Relaxed structures from a DFT study of Si substituting for Ir at the coincidence interface of IrAl(110) with O-terminated α-quartz SiO2(0001)

They can include metastable forms and reference structures, such as a clean host or a free molecule. Learned potentials proposed many of the starting structures, and made any amorphous part.

A slab (Al63Ir63O72Si30), relaxed in r2SCAN with the first 38 atoms held:
228
Lattice="0 8.4671 0 -14.9678 0 0 0 0 37.18" pbc="T T F"
Si -12.215 1.579 15.008
Si -9.733 5.807 15.061
Si -14.733 5.739 15.227
Si -7.29 1.727 15.259
Si -2.18 1.705 15.303
Si -4.706 5.992 15.285
O -13.592 0.952 15.493
O -0.994 4.904 15.822
O -10.976 5.304 15.922
O -5.91 1.82 16.134
O -8.476 5.984 16.102
O -3.346 6.146 16.165
O -8.473 1.477 16.342
O -11.264 1.665 16.34
O -3.3 1.253 16.43
O -0.937 1.65 16.403
O -5.817 5.534 16.43
O -13.713 5.913 16.502
Al -14.182 0.908 17.114
Al -2.096 5.154 17.146
Al -4.886 0.878 17.309
Al -7.585 5.045 17.321
Al -10.785 0.637 17.728
Al -10.874 5.057 17.655
Al -1.925 0.715 17.847
Al -7.863 0.76 17.882
Al -13.788 4.834 17.921
Ir -12.205 2.905 18.034
Al -4.857 4.988 17.969
Ir -9.213 7.127 18.039
Ir -6.293 2.949 18.109
Ir -0.476 2.998 18.096
Ir -9.199 3.079 18.081
Ir -3.297 3.081 18.127
Ir -3.395 7.19 18.108
Ir -12.468 7.272 18.088
Ir -6.241 7.305 18.103
Ir -0.278 7.27 18.103
O -8.783 2.973 6.513
O -11.352 7.25 6.54
O -6.069 7.25 6.508
O -13.94 2.915 6.644
O -3.562 3.072 6.628
O -1.345 7.323 6.62
O -4.602 2.249 7.549
O -7.074 6.503 7.528
O -12.174 6.41 7.648
O -2.259 6.451 7.625
O -9.66 2.237 7.653
O -14.81 2.132 7.755
Si -8.688 3.484 8.044
Si -11.264 7.683 8.096
Si -6.128 7.716 8.054
Si -13.86 3.381 8.191
Si -3.712 3.447 8.193
Si -1.346 7.67 8.199
O -6.767 0.636 8.503
O -9.307 4.869 8.518
O -11.972 0.528 8.653
O -14.52 4.74 8.697
O -4.416 4.789 8.687
O -2.05 0.507 8.785
O -7.416 3.15 8.981
O -9.954 7.379 8.992
O -12.584 3.052 9.119
O -4.961 7.346 9.106
O -0.108 7.288 9.158
O -2.58 3.051 9.274
Si -6.921 1.759 9.643
Si -9.426 6 9.657
Si -12.031 1.679 9.777
Si -14.522 5.912 9.803
Si -4.468 5.964 9.784
Si -2.071 1.652 9.913
O -10.563 1.951 10.393
O -5.516 2.026 10.405
O -13.036 6.184 10.368
O -3.011 6.205 10.442
O -7.993 6.259 10.368
O -0.609 1.883 10.55
O -8.012 1.248 10.716
O -10.496 5.495 10.758
O -13.052 1.203 10.945
O -0.545 5.468 11.016
O -5.507 5.553 10.956
O -3.105 1.203 11.084
Si -9.444 1.413 11.432
Si -11.936 5.699 11.454
Si -7.002 5.727 11.534
Si -4.589 1.52 11.633
Si -2.013 5.739 11.629
Si -14.475 1.466 11.662
O -9.862 8.438 12.018
O -12.393 4.292 12.09
O -7.499 4.296 12.092
O -5.232 0.206 12.311
O -2.579 4.404 12.343
O -14.943 0.129 12.436
O -9.311 2.476 12.639
O -11.838 6.822 12.608
O -14.355 2.673 12.728
O -1.958 6.904 12.743
O -4.506 2.666 12.773
O -6.984 6.782 12.765
Si -10.817 7.914 13.217
Si -8.434 3.673 13.255
Si -13.299 3.752 13.312
Si -6.14 7.972 13.447
Si -3.546 3.759 13.459
Si -0.987 7.942 13.508
O -11.605 0.706 13.804
O -9.402 4.804 13.839
O -14.095 4.983 13.962
O -7.147 0.541 14.16
O -1.944 0.605 14.17
O -4.498 4.861 14.161
O -12.371 3.078 14.431
O -9.951 7.266 14.4
O -7.51 3.117 14.465
O -2.627 3.065 14.602
O -5.148 7.373 14.591
O -0.203 7.199 14.694
Al -13.787 2.794 19.976
Al -10.784 2.82 20.024
Ir -12.307 4.932 20.048
Al -10.812 7.043 19.962
Al -1.824 7.047 20.029
Ir -12.285 0.702 20.071
Ir -9.32 0.692 20.052
Ir -6.334 0.717 20.115
Ir -3.344 0.71 20.082
Ir -0.353 0.745 20.083
Al -7.812 2.832 20.065
Al -4.826 2.809 20.084
Al -1.852 2.845 20.113
Ir -9.326 4.946 20.084
Ir -6.335 4.946 20.097
Ir -0.327 4.938 20.073
Ir -3.325 4.964 20.134
Al -7.811 7.038 20.061
Al -13.821 7.069 20.098
Al -4.833 7.071 20.114
Al -13.794 0.718 22.114
Al -10.818 0.704 22.121
Al -1.851 0.713 22.124
Al -13.814 4.937 22.119
Al -10.8 4.94 22.134
Al -7.817 0.703 22.156
Al -4.837 0.709 22.17
Ir -12.305 2.829 22.161
Ir -9.312 2.803 22.189
Ir -6.333 2.825 22.213
Ir -3.341 2.828 22.209
Ir -0.333 2.821 22.187
Al -7.838 4.945 22.157
Al -4.838 4.947 22.159
Al -1.82 4.95 22.162
Ir -12.298 7.039 22.169
Ir -6.332 7.048 22.214
Ir -9.325 7.06 22.191
Ir -3.329 7.056 22.214
Ir -0.345 7.067 22.178
Ir -12.297 0.702 24.233
Ir -0.343 0.702 24.232
Ir -9.316 0.696 24.288
Ir -6.328 0.687 24.307
Ir -3.335 0.701 24.274
Al -13.807 2.827 24.277
Al -10.816 2.819 24.287
Al -7.807 2.811 24.321
Al -4.841 2.813 24.304
Al -1.835 2.821 24.306
Ir -12.312 4.926 24.257
Ir -9.312 4.923 24.291
Ir -6.328 4.936 24.301
Ir -3.333 4.933 24.292
Ir -0.335 4.935 24.268
Al -13.801 7.043 24.257
Al -10.823 7.045 24.299
Al -7.827 7.052 24.312
Al -4.825 7.057 24.322
Al -1.826 7.054 24.313
Al -13.814 0.71 26.258
Ir -12.322 7.056 26.345
Ir -0.312 7.053 26.349
Al -10.776 0.695 26.4
Al -1.854 0.711 26.372
Ir -12.303 2.814 26.353
Ir -9.307 2.812 26.397
Ir -6.306 2.81 26.401
Ir -3.369 2.784 26.387
Ir -0.349 2.821 26.357
Al -13.805 4.935 26.406
Al -10.834 4.934 26.393
Al -4.809 4.944 26.413
Al -1.848 4.938 26.407
Ir -9.323 7.038 26.397
Ir -6.332 7.045 26.406
Ir -3.312 7.088 26.391
Al -7.838 0.696 26.471
Al -4.812 0.695 26.478
Al -7.805 4.927 26.46
Ir -12.401 0.698 28.292
Ir -0.275 0.72 28.299
Ir -0.314 4.847 28.434
Ir -12.347 4.877 28.445
Ir -3.344 5.028 28.417
Ir -6.281 0.644 28.501
Al -10.823 2.855 28.545
Ir -9.32 4.928 28.496
Ir -6.297 4.977 28.506
Ir -3.173 0.58 28.62
Ir -9.464 0.679 28.588
Al -7.765 2.726 28.57
Al -1.957 2.874 28.561
Al -1.679 6.948 28.582
Al -10.919 6.976 28.565
Al -4.818 7.035 28.645
Al -7.847 7.124 28.588
Al -13.816 2.768 28.768
Ir -4.756 2.865 28.81
Ir -13.839 7.097 29.162
Al -11.222 0.689 30.429
Al -4.79 1.14 30.432
Al -7.812 4.919 30.352
Al -13.827 5.076 30.408
Al -1.347 0.627 30.483
Ir -13.786 0.84 30.569
